Calculations on the process RhH(CO)₂(g) + e⁻ → Rh(CO)₂(g) + H⁺(g) + 2e⁻ with PBE0-D3(BJ)//ωB97X-D3(BJ) (remark: not checked against measurements) yield a thermochemical threshold energy at 0 K of 16.42 eV.

Calculations on the gas-phase dissociative ionization e⁻ + ZnCl(hmds) → ZnCl⁺ + hmds + 2 e⁻ (hmds: bis(trimethylsilyl)amido) with B2GP-PLYP-D3(BJ)//ωB97X-D3(BJ) (remark: not checked against measurements) yield a thermochemical threshold energy at 0 K of 12.97 eV.

With CCSD(T)//ωB97X-D3(BJ), we obtain for the gas-phase dissociative ionization e⁻ + WSF3 → WSF2⁺ + F + 2 e⁻ (remark: not checked against measurements; some of this molecule's thresholds have a large triples correction) a thermochemical threshold energy at 0 K of 13.55 eV.

With r2SCAN-D4//ωB97X-D3(BJ), we obtain for the gas-phase dissociative ionization e⁻ + ZnH(OtBu) → Zn(OtBu)⁺ + H + 2 e⁻ (remark: not checked against measurements) a thermochemical threshold energy at 0 K of 11.39 eV.